DFT results

[ωB97M-V/SMD//B3LYP-D4 with no outer waters] aqueous conversion of [HfF2(OH)3(H2O)]⁻ (octahedral, singlet) to [HfF2(OH)3(H2O)2]⁻ (pentagonal bipyramidal, singlet), balanced by liquid water (remark: not checked against measurements): standard Gibbs free energy change at 25 °C = 29.2 kJ mol⁻¹
[HSE06-D3(BJ)//r²SCAN+rVV10] CuI(110) slab, reaction Cu(NMe2)* → Cu vacancy + Cu(NMe2)(g) at a top Cu atom (originally bonded to 3 I), 1.52 nm² cell (remark: not checked against measurements; includes a rearrangement of the surface; the vacancy's form may be peculiar to r2SCAN+rVV10): E_des of the etch product = 4.30 eV
[a collision-limit estimate on ωB97M-V//PBE0-D3(BJ)] gas-phase reaction SnMe2(OMe)2 → SnMe2(OMe) + OMe (remark: not checked against measurements): upper limit of log10 k∞ (k∞ in s⁻¹) at 200 °C = -17.6, upper limit of log10 k∞ (k∞ in s⁻¹) at 300 °C = -11.2, upper limit of log10 k∞ (k∞ in s⁻¹) at 400 °C = -6.7
[PBEsol on r²SCAN geometries] Al atom inserted into amorphous Ta₅₀N₃₂O₁₈, relaxed from the largest voids, mean over sites (remark: not checked against measurements; a learned potential made the glass; the glass settled further at some sites): E_sol (ref. bulk Al) = -0.23 eV